First-principles data

Within DFT-PBEsol, the (110) facet of Mo2PdV3 (P4/mmm) (d_slab = 8.7 Å) is found to have an E_surf of 2.60 J m⁻².

The (001) facet of alpha-HgNa (d_slab = 7.7 Å) was studied in r2SCAN+D4 (remark: doubtful: it includes the strain energy of another functional's geometry), where its E_surf equals 0.39 J m⁻².

The (100) facet of FeGaNbNi (I-4m2) (d_slab = 5.8 Å) was studied in PET-OMat-S (machine-learned potential), where its E_surf equals 2.07 J m⁻².

The (11-20) facet of Al3InP3Sb (R3m) (d_slab = 6.1 Å) was studied in hybrid DFT (HSE06), where its E_surf equals 0.76 J m⁻².

The (101) facet of Al3Co2Zn (P4/mmm) (d_slab = 10.9 Å) was studied in PET-OMat-S (machine-learned potential), where its E_surf equals 1.74 J m⁻².

The (0001) facet of Al3Cr (P6_3/mmc) (d_slab = 9.1 Å) was studied in DFT (LDA) (remark: doubtful), where its E_surf equals 1.12 J m⁻².

The (100) facet of MgPSn (P4/nmm) (d_slab = 13.1 Å) was studied in DFT (LDA) (remark: doubtful: it includes the strain energy of another functional's geometry), where its E_surf equals 0.57 J m⁻².

The (110) surface of Sc3Te4 (C2/m) (11.6 Å film) was studied in DFT (LDA) (remark: doubtful: it includes the strain energy of another functional's geometry), where its E_surf equals 0.76 J m⁻².